First-principles data

Task: estimate the HSE06+rVV10 on r2SCAN+rVV10 geometries result for one Rh atom on a free-standing trigonal-prismatic (1H) MoSe2 monolayer missing one Se atom from its upper face (where it lands from above, in a periodic sheet of 80 atoms).
Answer: highest filled level relative to the vacuum (on the atom's side) -5.69 eV and lowest empty level relative to the vacuum (on the atom's side) -4.16 eV

Q: What does r2SCAN+rVV10//PBE0-D3(BJ) give for the gas-phase reaction Al(C2H5)2F → Al(C2H5)F + C2H5 (remark: not checked against measurements)?
A: The reaction enthalpy at 298 K is 291.0 kJ/mol.

Task: estimate the r2SCAN-D4/SMD//B3LYP-D4 result for the aqueous cleavage of the Si-O bond of SiF-O at a corner of the cage Si4O6, whose other corners bear H (a cluster model of SiO2) by HF (3 further explicit waters, etchant at 1 mol/L, an alternative to the lowest path found, associative path) (remark: this method missed its lab check; rough, as a constrained structure stands in for a saddle).
Answer: Gibbs energy barrier at 25 °C (largest rise from the reactants or any minimum reached first) 40.1 kJ/mol

Task: estimate the HSE06 result for Rh(Al) in corundum (alumina) (net spin 1 μB at charge +1 and 0 μB at charge 0) (remark: such values missed their lab check).
Answer: emission width at 0 K (electron capture at charge +1) 0.71 eV

Task: estimate the HISS result for interstitial Cl in amorphous InGaZnO4 (cooled at 3 K/ps) (at a site where it rests at charge -1 as a chloride ion, with Cl bonded to Zn at 2.56 Å, In at 2.62 Å, In at 3.00 Å, Fermi level at the conduction band minimum, against ½Cl2) (remark: a learned potential made the glass; not checked against measurements; one site in one model).
Answer: formation energy (charge -1) -1.02 eV

Task: estimate the HSE06 result for W(Dy) in bixbyite dysprosium oxide (on the 8a site with 6 O neighbours at a mean 2.28 Å).
Answer: distance from the W atom to its nearest neighbour, O (charge 0) 2.17 Å and displacement of the W atom from the lattice site (charge 0) 0.00 Å

Task: estimate the r2SCAN+rVV10 result for an orthorhombic (Pca2_1) HfO2(001) ferroelectric capacitor with V-terminated VN(111) electrodes at zero bias (8 cation planes thick, rock-salt VN strained to fit the film, abrupt single-domain model, polarization counted from cubic fluorite) (remark: not checked against measurements).
Answer: out-of-plane electric field in the film (negative if it opposes the polarization) 1.9 MV/cm

Task: estimate the transition-state theory on ωB97M-V//PBE0-D3(BJ) result for the gas-phase reaction TaH5 + H2S → TaH4(SH) + H2 (remark: not checked against measurements; the reactants first form a complex; the barrier from the reactants' complex may be much higher).
Answer: log10 of the rate per molecule in s⁻¹ under 100 Pa of the co-reactant (200 °C) 3.1, log10 of the rate per molecule in s⁻¹ under 100 Pa of the co-reactant (300 °C) 3.1 and log10 of the rate per molecule in s⁻¹ under 100 Pa of the co-reactant (400 °C) 3.1